crystal & symmetry & case & theory & remark & result \\
\hline
monoclinic Sc6AlN7 & C2/m & - & PBEsol & doubtful: the gap is so narrow that the bands may be crossed or inverted & calculated bandgap 0.10 eV \\
rhombohedral GaAlSb2 & R3m & - & PET-OMat-S+D3(BJ) (machine-learned potential) & - & volume 29.0 Å³/atom \\
HBr phase III & - & - & rev-vdW-DF2 & - & calculated bandgap 4.44 eV \\
tetragonal Fe6GaSn & P4/mmm & at 10 GPa & r2SCAN & - & net magnetization 1.80 μB/atom \\
AuIn2Sn2Sb & R3m & +2.4% biaxial strain in the (0001) plane & r2SCAN & doubtful & longest center-to-vertex distance in the Sn coordination polyhedron 3.342 Å \\
MnAu2 & I4/mmm & on the lattice of BeAu2 & CHGNet 0.3.0 (machine-learned potential) & doubtful: it relaxed to a cell whose proportions differ from the given one's by over 8%; without LO-TO splitting & maximum zone-center phonon frequency (no LO-TO splitting) 247 1/cm \\
orthorhombic Zr2NbN3 & Immm & under biaxial strain of +1.2% in the (001) plane & PBE & - & lattice constant a 3.242 Å; cell length b 4.585 Å; lattice constant c 9.549 Å; density ρ 7.426 g/cm^3; nearest-neighbor distance averaged over all atoms 2.265 Å; smallest first-neighbour distance of niobium 2.276 Å \\
hexagonal Ta2WN3 & P-6 & - & PET-OMAD-S (machine-learned potential) & - & C44 193.9 GPa; Hill-averaged Poisson ratio 0.281; longitudinal sound velocity vl (polycrystalline) 6.044 km s⁻¹; transverse sound velocity vt of the polycrystalline aggregate 3.337 km s⁻¹; ΘD (elastic) 497.3 K \\
trigonal SnSi4C5 & P3m1 & - & PBE+D3(BJ) & - & direction-averaged hole mass mh (harmonic mean) 0.610 m₀ \\
orthorhombic Ti2HfCN2 & Imm2 & under uniaxial strain of -0.5% in the [100] direction & PBEsol & - & longest center-to-vertex distance in the Hf coordination polyhedron 2.218 Å; ⟨ε⊥⟩ 0.110 % \\
orthorhombic CoCuSi2 & Pmc21 & under biaxial strain of +1.5% in the (001) plane & PET-OMAD-S (machine-learned potential) & - & strain energy 3.420 meV atom⁻¹; mean biaxial stress (tension positive) 2.954 GPa \\
monoclinic ScTaCl8 & P2 & under biaxial strain of -1% in the (001) plane & HSE06 & - & calculated Eg (direct) 3.245 eV \\
Ga3NAs2 & P3m1 & - & PBE & - & density of states within about 0.2 eV of the Fermi energy 0.102 states/eV per atom \\
cubic K3Sb & Fm-3m & at 1.5 GPa & PBEsol & - & lowest zone-centre optic mode frequency (negative when imaginary) 75.68 1/cm \\
orthorhombic MnCo2NiAl4 & Pmmm & Pmmm ordered phase & WC & - & net magnetization 0.12 μB/atom \\
tetragonal Ba2Ca3As2O2 & I4/mmm & - & PET-OMat-S (machine-learned potential) & - & volume 25.4 Å³/atom \\